We ran rev-vdW-DF2 on 2H-TaS2 (P63/mmc) (+3% biaxial strain in the (0001) plane) and found that its lowest optical phonon at the zone centre (negative if imaginary) is 28.45 cm⁻¹.

When Ag3 Hf2 Ti1 Zr6 (Cmmm, no. 65) is calculated with DFT-r2SCAN, the density of states within about 0.4 eV of the Fermi level is 0.829 states/eV per atom.